Calculated properties

| Compound | Symmetry | Theory | Result | measured |
|---|---|---|---|---|
| CaTiTaVCo2RuSb4 | R3m, No. 160 | r2SCAN meta-GGA | density 7.80 g/cm³; energy above competing phases 31 meV/atom; cohesive energy 4.66 eV/atom | - |
| Ca3AlO | Pm-3m, No. 221 | DFT (PBEsol) | density 2.48 g/cm³; energy above competing phases 14 meV/atom; states at Fermi level 0.76 per eV per atom | - |
| K4Hf2(O2)F10 | C2/m | r2SCAN+rVV10 | density 4.72 g/cm³; energy above competing phases 48 meV/atom; cohesive energy 5.19 eV/atom | - |
| hexagonal GST124 | R-3m, No. 166 | r2SCAN+rVV10 | density 6.33 g/cm³; energy above competing phases 8 meV/atom; cohesive energy 2.91 eV/atom | density = 6.467 g/cm³ (stable, layered, calculated from lattice parameters) |
| Pb7Mn2Si6O21 | P-1, No. 2 | r2SCAN meta-GGA | density 6.46 g/cm³; energy above competing phases 18 meV/atom; cohesive energy 5.42 eV/atom | - |
| InGeSe3 | R-3, No. 148 | r2SCAN+rVV10 | density 5.52 g/cm³; energy above competing phases -44 meV/atom; cohesive energy 3.48 eV/atom | - |
| Cu3GaS4 | P2221 | r2SCAN meta-GGA | density 4.50 g/cm³; energy above competing phases 11 meV/atom; cohesive energy 3.80 eV/atom; states at Fermi level 0.56 per eV per atom | - |
| pyrite-type platinum diarsenide | - | r2SCAN meta-GGA | density 10.56 g/cm³; energy above competing phases -328 meV/atom; cohesive energy 4.40 eV/atom | density = 10.5 g/cm³ (sperrylite) |
| HfNbC2 | R-3m, No. 166 | r2SCAN meta-GGA | density 10.38 g/cm³; energy above competing phases -5 meV/atom; cohesive energy 7.90 eV/atom; states at Fermi level 0.31 per eV per atom | - |
| Hg2TeF5 | Cm | r2SCAN+rVV10 | density 7.06 g/cm³; energy above competing phases 15 meV/atom; cohesive energy 2.78 eV/atom; states at Fermi level 0.05 per eV per atom | - |
| beryllium oxide (BeO) | P63mc, No. 186 | r2SCAN meta-GGA | density 3.04 g/cm³; energy above competing phases -2960 meV/atom; cohesive energy 6.29 eV/atom | BeO (alpha, hexagonal, P63mc): density = 3 g/cm³; BeO (hexagonal, P63mc): cohesive energy = 6.07 eV per atom (atomization enthalpy at 298 K, thermochemical cycle) |
| calcite-type GaBO3 | R-3c | r2SCAN meta-GGA | density 4.98 g/cm³; energy above competing phases -28 meV/atom; cohesive energy 5.85 eV/atom | - |